{"formula": "Sc₅In₂Al (100)", "sg": "No. 139", "case": "4.5 Å film", "xc": "r2SCAN+D3(BJ)-ATM", "density of states within about 0.2 eV of the Fermi level [states/eV per atom]": 1.129}